Calculated properties

We ran r2SCAN+rVV10 on Ga20Ge44Se36 glass (remark: a learned potential made the glass; this method failed its lab check; its conductivities tend to be low) and found that its κ_AF(600 K) is 0.276 W m⁻¹ K⁻¹.
When 64ZnO·36SnO2 glass is calculated with r2SCAN+rVV10 (remark: a learned potential made the glass; this method failed its lab check; its conductivities tend to be low), the κ_AF(600 K) is 0.918 W m⁻¹ K⁻¹.
We ran r2SCAN+rVV10 on amorphous N36B35Si29 at 2.561 g/cm³ (remark: a learned potential made the glass; this method failed its lab check; its conductivities tend to be low) and found that its κ_AF(100 K) is 0.427 W m⁻¹ K⁻¹, its κ_AF(150 K) is 0.667 W m⁻¹ K⁻¹, its κ_AF(200 K) is 0.856 W m⁻¹ K⁻¹, its κ_AF(250 K) is 1.00 W m⁻¹ K⁻¹, its κ_AF(400 K) is 1.26 W m⁻¹ K⁻¹ and its κ_AF(500 K) is 1.36 W m⁻¹ K⁻¹.
We ran r2SCAN+rVV10 on amorphous Sb20Ge15Se65 (remark: a learned potential made the glass; this method failed its lab check; its conductivities tend to be low) and found that its κ_AF(100 K) is 0.132 W m⁻¹ K⁻¹, its κ_AF(150 K) is 0.140 W m⁻¹ K⁻¹, its κ_AF(200 K) is 0.143 W m⁻¹ K⁻¹, its κ_AF(250 K) is 0.145 W m⁻¹ K⁻¹, its κ_AF(400 K) is 0.147 W m⁻¹ K⁻¹ and its κ_AF(500 K) is 0.148 W m⁻¹ K⁻¹.
When 70.8ZrO2-12.4Al2O3-9SiO2-7.9HfO2 glass (mol%) is calculated with r2SCAN+rVV10 (remark: a learned potential made the glass; this method failed its lab check; its conductivities tend to be low), the κ_AF(100 K) is 0.460 W m⁻¹ K⁻¹, the κ_AF(150 K) is 0.663 W m⁻¹ K⁻¹, the κ_AF(200 K) is 0.812 W m⁻¹ K⁻¹, the κ_AF(250 K) is 0.919 W m⁻¹ K⁻¹, the κ_AF(400 K) is 1.09 W m⁻¹ K⁻¹ and the κ_AF(500 K) is 1.14 W m⁻¹ K⁻¹.
We ran r2SCAN+rVV10 on amorphous Si0.79Al0.21O1.35N0.36 (remark: a learned potential made the glass; this method failed its lab check; its conductivities tend to be low) and found that its κ_AF(600 K) is 1.31 W m⁻¹ K⁻¹.
When amorphous Al67Ba33 oxide is calculated with r2SCAN+rVV10 (remark: a learned potential made the glass; this method failed its lab check; its conductivities tend to be low), the κ_AF(600 K) is 0.812 W m⁻¹ K⁻¹.
When 71.4SiO2-9.9La2O3-12.1TiO2-6.6ZrO2 glass (mol%) is calculated with r2SCAN+rVV10 (remark: a learned potential made the glass; this method failed its lab check; its conductivities tend to be low), the κ_AF(100 K) is 0.373 W m⁻¹ K⁻¹, the κ_AF(150 K) is 0.502 W m⁻¹ K⁻¹, the κ_AF(200 K) is 0.591 W m⁻¹ K⁻¹, the κ_AF(250 K) is 0.656 W m⁻¹ K⁻¹, the κ_AF(400 K) is 0.771 W m⁻¹ K⁻¹ and the κ_AF(500 K) is 0.814 W m⁻¹ K⁻¹.
We ran r2SCAN+rVV10 on 83SiO2·17BaO glass (remark: a learned potential made the glass; this method failed its lab check; its conductivities tend to be low) and found that its κ_AF(100 K) is 0.360 W m⁻¹ K⁻¹, its κ_AF(150 K) is 0.487 W m⁻¹ K⁻¹, its κ_AF(200 K) is 0.578 W m⁻¹ K⁻¹, its κ_AF(250 K) is 0.645 W m⁻¹ K⁻¹, its κ_AF(400 K) is 0.767 W m⁻¹ K⁻¹ and its κ_AF(500 K) is 0.813 W m⁻¹ K⁻¹.
When 80ZnO·20SnO2 glass is calculated with r2SCAN+rVV10 (remark: a learned potential made the glass; this method failed its lab check; its conductivities tend to be low), the κ_AF(100 K) is 0.464 W m⁻¹ K⁻¹, the κ_AF(150 K) is 0.595 W m⁻¹ K⁻¹, the κ_AF(200 K) is 0.682 W m⁻¹ K⁻¹, the κ_AF(250 K) is 0.741 W m⁻¹ K⁻¹, the κ_AF(400 K) is 0.830 W m⁻¹ K⁻¹ and the κ_AF(500 K) is 0.856 W m⁻¹ K⁻¹.
When 42.9Al2O3-47.1MgO-10SiO2 glass (mol%) is calculated with r2SCAN+rVV10 (remark: a learned potential made the glass; this method failed its lab check; its conductivities tend to be low), the κ_AF(600 K) is 1.72 W m⁻¹ K⁻¹.
We ran r2SCAN+rVV10 on Si21C63N16 glass (mass density 2.196 g cm⁻³) (remark: a learned potential made the glass; this method failed its lab check; its conductivities tend to be low) and found that its κ_AF(600 K) is 1.52 W m⁻¹ K⁻¹.
When Ag19Ge43Te38 glass is calculated with r2SCAN+rVV10 (remark: a learned potential made the glass; this method failed its lab check; its conductivities tend to be low), the κ_AF(600 K) is 0.189 W m⁻¹ K⁻¹.
When Al0.63Si0.32B0.05O0.955N0.47 glass is calculated with r2SCAN+rVV10 (remark: a learned potential made the glass; this method failed its lab check; its conductivities tend to be low), the κ_AF(600 K) is 1.60 W m⁻¹ K⁻¹.
We ran r2SCAN+rVV10 on Si12C78N10 glass (mass density 2.851 g cm⁻³) (remark: a learned potential made the glass; the alloy has partly unmixed; this method failed its lab check; its conductivities tend to be low) and found that its κ_AF(600 K) is 2.35 W m⁻¹ K⁻¹.
When Si39B45H16 glass (mass density 1.946 g cm⁻³) is calculated with r2SCAN+rVV10 (remark: a learned potential made the glass; this method failed its lab check; its conductivities tend to be low), the κ_AF(100 K) is 0.299 W m⁻¹ K⁻¹, the κ_AF(150 K) is 0.404 W m⁻¹ K⁻¹, the κ_AF(200 K) is 0.466 W m⁻¹ K⁻¹, the κ_AF(250 K) is 0.505 W m⁻¹ K⁻¹, the κ_AF(400 K) is 0.560 W m⁻¹ K⁻¹ and the κ_AF(500 K) is 0.575 W m⁻¹ K⁻¹.
We ran r2SCAN+rVV10 on 69.8La2O3-18.9Al2O3-11.3ZrO2 glass (mol%) (remark: a learned potential made the glass; this method failed its lab check; its conductivities tend to be low) and found that its κ_AF(600 K) is 0.824 W m⁻¹ K⁻¹.
We ran r2SCAN+rVV10 on Hf0.6Al0.2Zr0.14Si0.06O0.778N0.748 glass (remark: a learned potential made the glass; this method failed its lab check; its conductivities tend to be low) and found that its κ_AF(100 K) is 0.369 W m⁻¹ K⁻¹, its κ_AF(150 K) is 0.515 W m⁻¹ K⁻¹, its κ_AF(200 K) is 0.632 W m⁻¹ K⁻¹, its κ_AF(250 K) is 0.721 W m⁻¹ K⁻¹, its κ_AF(400 K) is 0.871 W m⁻¹ K⁻¹ and its κ_AF(500 K) is 0.919 W m⁻¹ K⁻¹.
When Ga23Sb7Te70 glass is calculated with r2SCAN+rVV10 (remark: a learned potential made the glass; this method failed its lab check; its conductivities tend to be low), the κ_AF(600 K) is 0.135 W m⁻¹ K⁻¹.
We ran r2SCAN+rVV10 on 42.9In2O3-34.3SnO2-22.9SiO2 glass (mol%) (remark: a learned potential made the glass; this method failed its lab check; its conductivities tend to be low) and found that its κ_AF(600 K) is 0.771 W m⁻¹ K⁻¹.
When amorphous Sb24As10Te58Se8 is calculated with r2SCAN+rVV10 (remark: a learned potential made the glass; this method failed its lab check; its conductivities tend to be low), the κ_AF(100 K) is 0.138 W m⁻¹ K⁻¹, the κ_AF(150 K) is 0.143 W m⁻¹ K⁻¹, the κ_AF(200 K) is 0.145 W m⁻¹ K⁻¹, the κ_AF(250 K) is 0.146 W m⁻¹ K⁻¹, the κ_AF(400 K) is 0.147 W m⁻¹ K⁻¹ and the κ_AF(500 K) is 0.148 W m⁻¹ K⁻¹.
When Ge26Si7Te67 glass is calculated with r2SCAN+rVV10 (remark: a learned potential made the glass; this method failed its lab check; its conductivities tend to be low), the κ_AF(100 K) is 0.122 W m⁻¹ K⁻¹, the κ_AF(150 K) is 0.126 W m⁻¹ K⁻¹, the κ_AF(200 K) is 0.128 W m⁻¹ K⁻¹, the κ_AF(250 K) is 0.129 W m⁻¹ K⁻¹, the κ_AF(400 K) is 0.129 W m⁻¹ K⁻¹ and the κ_AF(500 K) is 0.130 W m⁻¹ K⁻¹.
We ran r2SCAN+rVV10 on amorphous Ta52Ti48 oxide (remark: a learned potential made the glass; this method failed its lab check; its conductivities tend to be low) and found that its κ_AF(100 K) is 0.382 W m⁻¹ K⁻¹, its κ_AF(150 K) is 0.540 W m⁻¹ K⁻¹, its κ_AF(200 K) is 0.656 W m⁻¹ K⁻¹, its κ_AF(250 K) is 0.742 W m⁻¹ K⁻¹, its κ_AF(400 K) is 0.888 W m⁻¹ K⁻¹ and its κ_AF(500 K) is 0.937 W m⁻¹ K⁻¹.
When Ge36Se64 glass is calculated with r2SCAN+rVV10 (remark: a learned potential made the glass; this method failed its lab check; its conductivities tend to be low), the κ_AF(600 K) is 0.167 W m⁻¹ K⁻¹.
When 68.2HfO2-17.6Ta2O5-14.1SiO2 glass (mol%) is calculated with r2SCAN+rVV10 (remark: a learned potential made the glass; this method failed its lab check; its conductivities tend to be low), the κ_AF(600 K) is 0.836 W m⁻¹ K⁻¹.
We ran r2SCAN+rVV10 on 52.1ZrO2-43.8TiO2-4.2La2O3 glass (mol%) (remark: a learned potential made the glass; this method failed its lab check; its conductivities tend to be low) and found that its κ_AF(100 K) is 0.474 W m⁻¹ K⁻¹, its κ_AF(150 K) is 0.686 W m⁻¹ K⁻¹, its κ_AF(200 K) is 0.841 W m⁻¹ K⁻¹, its κ_AF(250 K) is 0.950 W m⁻¹ K⁻¹, its κ_AF(400 K) is 1.12 W m⁻¹ K⁻¹ and its κ_AF(500 K) is 1.18 W m⁻¹ K⁻¹.
We ran r2SCAN+rVV10 on 64.2SnO2-16.7Ga2O3-6.8In2O3-12.3ZnO glass (mol%) (remark: a learned potential made the glass; this method failed its lab check; its conductivities tend to be low) and found that its κ_AF(600 K) is 0.932 W m⁻¹ K⁻¹.
When Ge15Te15S70 glass is calculated with r2SCAN+rVV10 (remark: a learned potential made the glass; this method failed its lab check; its conductivities tend to be low), the κ_AF(600 K) is 0.157 W m⁻¹ K⁻¹.
We ran r2SCAN+rVV10 on 64.6ZnO-31.2GeO2-4.2In2O3 glass (mol%) (remark: a learned potential made the glass; this method failed its lab check; its conductivities tend to be low) and found that its κ_AF(600 K) is 0.758 W m⁻¹ K⁻¹.
We ran r2SCAN+rVV10 on amorphous Hf72Al28 oxide (remark: a learned potential made the glass; this method failed its lab check; its conductivities tend to be low) and found that its κ_AF(600 K) is 1.04 W m⁻¹ K⁻¹.
We ran r2SCAN+rVV10 on amorphous Si0.51Ca0.49O0.77N0.49 (remark: a learned potential made the glass; this method failed its lab check; its conductivities tend to be low) and found that its κ_AF(600 K) is 1.06 W m⁻¹ K⁻¹.
When 65.3Al2O3·34.7TiO2 glass is calculated with r2SCAN+rVV10 (remark: a learned potential made the glass; this method failed its lab check; its conductivities tend to be low), the κ_AF(100 K) is 0.548 W m⁻¹ K⁻¹, the κ_AF(150 K) is 0.871 W m⁻¹ K⁻¹, the κ_AF(200 K) is 1.12 W m⁻¹ K⁻¹, the κ_AF(250 K) is 1.31 W m⁻¹ K⁻¹, the κ_AF(400 K) is 1.62 W m⁻¹ K⁻¹ and the κ_AF(500 K) is 1.72 W m⁻¹ K⁻¹.